Computed values

r2SCAN+rVV10 gives the reaction Mg-O + NH3 → Mg-NH2 + H-O of one molecule with one Mg-O bond in amorphous MgSiO3 (at one 2.09 Å bond picked as typical, with the attacked Mg bonded to 5 O, and the leaving O to 1 Si and 3 Mg at angles of 91°, 95° and 104° to the bond, at the transition state) (remark: a learned potential made the glass; other bonds change too; a higher saddle may lie on the way) an interatomic distance from the attacked Mg center to the leaving-group O of 2.84 Å, a Mg(attacked)–N(molecule) distance of 2.74 Å, a distance d(N–H) between the molecule's N and the H being transferred of 1.05 Å and a distance between the leaving O and the transferred H of 1.50 Å.